Within DFT-HSE06, the (001) surface of MoCoNi2 (space group Cmcm) (4.1 Å film) (remark: doubtful: it includes the strain energy of another functional's geometry) is found to have a surface energy of 2.3 J/m2.
Within MEAM (force field), the orthorhombic Co<sub>2</sub>Pt(100) surface (space group #62) (10.3 Å film) is found to have a surface energy of 2.3 J/m2.
Within DFT-HSE06, the tetragonal Zr<sub>2</sub>AuAg(100) surface (space group #139) (4.2 Å film) (remark: doubtful: it includes the strain energy of another functional's geometry) is found to have a surface energy of 1.4 J/m2.
Within PET-OMat-S (machine-learned potential), the (100) surface of TlNiO3 (space group Pnma) (10.6 Å film) is found to have a surface energy of 0.9 J/m2.
Within vdW-DF2, the (100) surface of LaPt2ZnSi (space group P4/nmm) (8.4 Å film) (remark: doubtful: it includes the strain energy of another functional's geometry) is found to have a surface energy of 0.8 J/m2.
the tetragonal Sc<sub>5</sub>Sb<sub>4</sub>S(100) surface (space group #139) (8.1 Å film) was studied in DFT-HSE06 (remark: doubtful: it includes the strain energy of another functional's geometry), where its surface energy equals 1.0 J/m2.
The (100) surface of Hg5Se2Te3 (space group I-4m2) (6.8 Å film) was studied in PET-MAD-S 1.6 (machine-learned potential), where its surface energy equals 0.2 J/m2.
the tetragonal TaGeSb(100) surface (space group #129) (11.1 Å film) was studied in DFT-PBEsol, where its surface energy equals 1.6 J/m2.
the tetragonal HfPt<sub>7</sub>(100) surface (space group #139) (7.9 Å film) was studied in r²SCAN+SOC (remark: doubtful: it includes the strain energy of another functional's geometry), where its surface energy equals 2.2 J/m2.
Within BEEF-vdW, the tetragonal Au<sub>2</sub>AgZn(110) surface (space group #123) (10.4 Å film) (remark: doubtful: it includes the strain energy of another functional's geometry) is found to have a surface energy of 0.7 J/m2.
Within DFT-r2SCAN, the monoclinic Ge<sub>6</sub>SiC(010) surface (space group #8) (9.4 Å film) is found to have a surface energy of 0.8 J/m2.
Within PET-MAD-S 1.6 (machine-learned potential), the rhombohedral rhodium metal(0001) surface (space group #166) (19.6 Å film) is found to have a surface energy of 2.2 J/m2.
Within DFT-HSE06, the monoclinic Al<sub>2</sub>B<sub>2</sub>N<sub>3</sub>As(010) surface (space group #8) (4.0 Å film) (remark: doubtful: it includes the strain energy of another functional's geometry) is found to have a surface energy of 1.0 J/m2.
Within PET-OMat-S (machine-learned potential), the cubic EuPd<sub>3</sub>(111) surface (space group #221) (4.7 Å film) is found to have a surface energy of 0.9 J/m2.
the monoclinic Ba<sub>3</sub>MoO<sub>6</sub>(010) surface (space group #12) (6.0 Å film) was studied in DFT-r2SCAN, where its surface energy equals 0.6 J/m2.
the tetragonal Pd<sub>4</sub>Te(110) surface (space group #114) (11.4 Å film) was studied in DFT-PBEsol, where its surface energy equals 1.0 J/m2.
Within DFT (LDA), the hexagonal KZnSb(11-20) surface (space group #187) (11.2 Å film) is found to have a surface energy of 0.6 J/m2.
Within PBEsol+D3, the orthorhombic SnSeTe(110) surface (space group #62) (7.8 Å film) (remark: doubtful: it includes the strain energy of another functional's geometry) is found to have a surface energy of 0.5 J/m2.
Within r²SCAN+SOC, the (001) surface of PdAu2Cu2Zn2 (space group C2/m) (18.8 Å film) (remark: doubtful: it includes the strain energy of another functional's geometry) is found to have a surface energy of 1.4 J/m2.
Within DFT-HSE06, the L21 TaCo<sub>2</sub>Ga(110) surface (6.2 Å film) (remark: doubtful: it includes the strain energy of another functional's geometry) is found to have a surface energy of 2.7 J/m2.
the orthorhombic ordered PbSe<sub>0.75</sub>Te<sub>0.25</sub>(100) surface (space group #44) (9.3 Å film) was studied in DFT (LDA) (remark: doubtful: it includes the strain energy of another functional's geometry), where its surface energy equals 0.3 J/m2.
the tetragonal Ti<sub>4</sub>FePd<sub>3</sub>(110) surface (space group #123) (10.0 Å film) was studied in HSE12s (remark: doubtful: it includes the strain energy of another functional's geometry), where its surface energy equals 2.0 J/m2.
Within r²SCAN+SOC, the hexagonal barium disilicide(10-11) surface (space group #191) (11.6 Å film) (remark: doubtful: the reference from which the result counts may be unsound) is found to have a surface energy of 0.4 J/m2.
Within DFT-PBEsol, the orthorhombic Ag<sub>2</sub>SnTiS<sub>4</sub>(010) surface (space group #31) (13.1 Å film) is found to have a surface energy of 0.2 J/m2.
Within PET-OMat-S (machine-learned potential), the tetragonal La<sub>4</sub>YIn<sub>5</sub>(101) surface (space group #123) (11.2 Å film) is found to have a surface energy of 0.9 J/m2.
Within DFT-HSE06, the tetragonal Y<sub>3</sub>Pd<sub>2</sub>(100) surface (space group #127) (15.4 Å film) (remark: doubtful: it includes the strain energy of another functional's geometry) is found to have a surface energy of 1.2 J/m2.
Within SevenNet-l3i5 (machine-learned potential), the rhombohedral cesium dibromoiodide(10-10) surface (space group #166) (14.8 Å film) is found to have a surface energy of 0.0 J/m2.
Within DFT-HSE06, the (001) surface of Ru2CoAl2 (space group I4/mmm) (7.0 Å film) (remark: doubtful: it includes the strain energy of another functional's geometry) is found to have a surface energy of 1.3 J/m2.
the tetragonal TiNi<sub>4</sub>(110) surface (space group #87) (15.9 Å film) was studied in HSE12s (remark: doubtful: it includes the strain energy of another functional's geometry), where its surface energy equals 2.2 J/m2.
the trigonal MgLaCuP<sub>2</sub>(11-20) surface (space group #156) (6.2 Å film) was studied in DFT-r2SCAN, where its surface energy equals 1.0 J/m2.
the tetragonal chromium dibromide(001) surface (space group #136) (3.7 Å film) was studied in HISS (remark: doubtful: it includes the strain energy of another functional's geometry), where its surface energy equals 0.2 J/m2.
the tetragonal Sc<sub>4</sub>Co(101) surface (space group #87) (5.9 Å film) was studied in DFT-r2SCAN, where its surface energy equals 1.1 J/m2.